Calculated properties

We ran r²SCAN on NaAuC2 (P-6m2) and found that its volume per atom is 22 Å³/atom.